Computed values

Calculations on polar Pca2₁ ZrO2 with cation-site fractions of 3.12% Ba and 3.12% W (unstressed, disorder represented by a single Zr30BaWO64 quasirandom cell) with DFT (r2SCAN) (remark: not checked against measurements) yield a lattice constant a of 5.318 Å, a lattice constant b of 5.097 Å and a lattice constant c of 5.126 Å.
With r2SCAN+rVV10, we obtain for w-ZnO with Na at 8.33% of the metal sites and charge-balancing vacancies at 4.17% of the O sites (unstressed, disorder represented by a single Zn44Na4O46 quasirandom cell) (remark: not checked against measurements) a lattice constant a of 3.256 Å and a lattice constant c of 5.237 Å.